DFT results

At the r2SCAN+rVV10 level, a magnesium dopant on an indium site (6-fold site) in Ni₂AgIn (space group P3̄m1, no. 164) (1 in 9) shows an average DOS within approximately ±0.4 eV of the Fermi level of 0.802 states/eV per atom. According to HSEsol, BaIr₈P₄ (space group I4/m, no. 87) has an average DOS within approximately ±0.4 eV of the Fermi level of 0.293 states/eV per atom.